Calculations on rhombohedral In4CdAs4Se(11-20) surface in R3m (4.3-Å-thick slab) with SOGGA yield a calculated smallest valence-to-conduction band gap at the same k-point of 1.550 eV. With DFT (r2SCAN), we obtain for NiAu5Cu6 in Cmmm a volume of 14 A^3/atom. Calculations on Ni3Cu in C2/m with hybrid DFT (HSE06) yield a calculated electronic band gap of 0.0 eV. With PET-MAD-S 1.6 (machine-learned potential), we obtain for orthorhombic PtSr2H6(110) surface in Cmce (10.3-Å-thick slab) a surface energy per unit area of 0.7 J/m^2. With PBEsol+D3(BJ), we obtain for a substitutional Be dopant (Be_Cu) in fcc Cu (dopant: Be, 6.25%) a mean density of states in a window of roughly ±0.4 eV centred on E_F of 0.285 states/eV per atom. With DFT (r2SCAN), we obtain for Ni substituting for Co (11-fold site) in MnCo5Ge3 in P63/mcm (1 in 20) (remark: not the ground state) a maximum site-projected spin moment of 3.507 Bohr magnetons. Calculations on orthorhombic AuNa2RbO2(001) surface in Pnnm (10.1-Å-thick slab) with DFT (r2SCAN) yield a surface energy per unit area of 0.6 J/m^2. With DFT (PBEsol), we obtain for trigonal Ga2NbZr3C2(11-20) surface in P3m1 (8.1-Å-thick slab) a surface energy per unit area of 2.3 J/m^2. Calculations on a (110) surface slab of RuBa2NaO6 (approx. thickness 12 Å, S instead of the outermost O) with DFT (PBEsol) yield a mean density of states in a window of roughly ±0.2 eV centred on E_F of 0.507 states/eV per atom, a DOS spin polarization near E_F of 85.14 % and a maximum site-projected spin moment of 1.132 Bohr magnetons. Calculations on the (100) surface of HgZn4Te5 in Imm2 (6.5 Å film) with PET-OMAD-S+D3(BJ) (machine-learned potential) yield a surface energy per unit area of 0.5 J/m^2. Calculations on tetragonal CoFeLaB2(100) surface in I-4m2 (5.4-Å-thick slab) with MACE-MPA-0 (machine-learned potential) yield a surface energy per unit area of 2.0 J/m^2. With MACE-MPA-0 (machine-learned potential), we obtain for a substitutional As impurity at the Se site (As_Se) (site 4 of 4) in hexagonal NbMo2VSe8 in P-6m2 (1 out of 24) (remark: doubtful: it includes the strain energy of another functional's geometry) a substitution energy E_sub of 1.5 eV. With MACE-MPA-0+D3(BJ) (machine-learned potential), we obtain for rhombohedral BiCs6SbTe6 in R3m a Θ_D (elastic) of 106.4 K. With hybrid DFT (HSE06), we obtain for orthorhombic SnCdGe2O7 in Imma a calculated largest eigenvalue gap in the neighborhood of the Fermi level of 2.470 eV and a calculated ε(lowest unoccupied) − ε(highest occupied) of 2.470 eV. With r2SCAN+D3(BJ), we obtain for a neutral missing Pd atom (Va_Pd) in cubic PdRuV6 in Pm-3 (32-atom supercell, elemental reference states) an E_form of 4.4 eV. Calculations on a neutral Ru-on-Pd antisite in RuPdGaAl in Pmmm (32-atom cell, from the pure elements) with PET-OMAD-S (machine-learned potential) yield an E_form of 0.5 eV. Calculations on a (010) surface slab of RuCs4O4 (with a thickness of about 13 Å, orientation given in the ordered crystal's own axes) with DFT (r2SCAN) yield an electron affinity of 2.7 eV. Calculations on a two-dimensional (2D) nanosheet of trigonal PdLi2Br6 in P-31m (thickness of 2 layers) with vdW-DF2 yield an electron affinity of 6.5 eV. With HSEsol+SOC, we obtain for cubic AlTl2NaF6 in Fm-3m a calculated electronic band gap of 5.4 eV. Calculations on a substitutional Pt impurity at the Fe site (Pt_Fe) (next to 8 Fe) in D03 Fe3Ge (dopant: Pt, 16.7%) with DFT (LDA) yield a mean density of states in a window of roughly ±0.4 eV centred on E_F of 0.882 states/eV per atom, a DOS spin polarization near E_F of -31.63 %, a net spin magnetization integrated over the cell of 10.93 Bohr magnetons and a maximum site-projected spin moment of 2.304 Bohr magnetons. Calculations on a neutral missing S atom (v_S) (site 2 of 4) in triclinic MoLiS2 in P-1 (calculated in a cell of 32 atoms) with DFT (r2SCAN) yield an average nearest-neighbor outward relaxation at the defect site of -0.001 Å and a largest displacement of a host atom of 0.101 Å. With r2SCAN+D3(BJ)-ATM+SOC, we obtain for a substitutional Ga impurity at the Ge site (Ga_Ge) (site 1 of 3) in tetragonal Au3MgBa2Ge4 in P-4m2 (1 out of 16) (remark: doubtful: it includes the strain energy of another functional's geometry) a substitution energy E_sub of -0.3 eV. With SCAN+rVV10, we obtain for orthorhombic InSrP(100) surface in Pnma (14.8-Å-thick slab) a mean density of states in a window of roughly ±0.2 eV centred on E_F of 0.400 states/eV per atom. With DFT (r2SCAN), we obtain for a substitutional Al impurity at the Zn site (Al_Zn) in monoclinic Sn2Zn2Rb3Cs in Pm (1 out of 8) a net spin magnetization integrated over the cell of 1 Bohr magnetons and a maximum site-projected spin moment of 0.119 Bohr magnetons.